Simulation summary

## lanthanum selenide LaSe2 [#28]
r2SCAN+rVV10 results
nearest neighbours (Se–Se): 2.70 Å
nearest neighbours (La–Se): 3.00 Å

## RaMn(CO3)F2 [#176]
r2SCAN+U results
electrons per atom (filled shells, Mn 3d): 5.2
band centre from the valence band top (filled shells, Mn 3d): -2.22 eV
electrons per atom (filled shells, C 2p): 1.4
band centre from the valence band top (filled shells, C 2p): -7.03 eV
electrons per atom (filled shells, O 2p): 4.9
band centre from the valence band top (filled shells, O 2p): -4.39 eV

## magnesium vanadium fluoride MgVF6 [#2]
DFT-HSE06 results
theoretical least direct gap: 3.34 eV

## Rh-Pt-Ga compound RhPtGa4 [#123]
DFT-r2SCAN results
wavelength (dip in reflectance): 430 nm
reflectance (dip in reflectance): 39 %

## Ce2SeF4 [#166]
r2SCAN+U results
gap slope with pressure: -0.1 meV/GPa
theoretical gap slope with log volume: 0.01 eV
theoretical least direct gap slope with log volume: 0.72 eV
log moment slope with log volume: 0.03
hydrostatic bulk modulus: 99.8 GPa

## Ca6Si2O [#225]
DFT-r2SCAN results
energy above hull: 89 meV/atom
cohesive energy: 3.74 eV/atom
density: 2.39 g/cm³

## Ca-Cu-Al compound CaCu4Al [#65]
DFT-r2SCAN results
absorption of a small sphere in water (400 to 700 nm): 33 μm²/μm³
absorption of a small sphere in water (700 to 1350 nm): 2.4 μm²/μm³

## copper silicide Cu3Si [#65]
DFT-r2SCAN results
plasma frequency: 7.88 eV
rms Fermi velocity: 10.1 ×10⁵ m/s
resistivity times mean free path: 8.35 ×10⁻¹⁶ Ω m²
lowest plasma frequency: 7.36 eV
highest plasma frequency: 8.41 eV
resistivity times mean free path along best axis: 7.48 ×10⁻¹⁶ Ω m²

## yttrium ruthenium iridium silicide YRuIrSi2 [#119]
DFT-r2SCAN results
electrons per atom (filled shells, Y 4d): 2.0
band centre from the Fermi level (filled shells, Y 4d): -2.94 eV
electrons per atom (filled shells, Ru 4d): 7.6
band centre from the Fermi level (filled shells, Ru 4d): -2.69 eV
electrons per atom (filled shells, Ir 5d): 8.1
band centre from the Fermi level (filled shells, Ir 5d): -3.59 eV

## MnSi2 [P4/mmm]
DFT-r2SCAN results
interband ε2 (3 eV): 11
interband ε2 (5 eV): 20

## platinum telluride PtTe [#63]
DFT-r2SCAN results
colour CIELAB (L*): 78
colour CIELAB (a*): 3
colour CIELAB (b*): 2
colour CIELAB (C*): 4

## cerium nickel phosphide CeNi2P2 [#139]
DFT-r2SCAN results
unscreened plasma energy of free electrons: 2.66 eV
least unscreened plasma energy over polarisations: 2.49 eV
lowest plasmon: 16.88 eV
plasmonic quality −ε1/ε2 at 633 nm: 0.19
sunlight absorbed by an opaque piece: 46 %
daylight through a 10 nm film: 33 %